{"compound": "gas-phase formation of SiH2IOCH2CH3 and HI from SiH2I2 and CH3CH2OH by protonolysis", "method": "ωB97X-D3(BJ)", "Si-O bond length in the first product (bond formed by the reaction) [angstrom]": 1.63, "Mayer bond order of the new Si-O bond in the first product": 1.21, "Hirshfeld partial charge on the Si atom of the first product [e]": 0.36, "length of the newly formed H–I bond in the second product [angstrom]": 1.61, "Mayer bond index for the H-I bond formed in the second product": 0.99}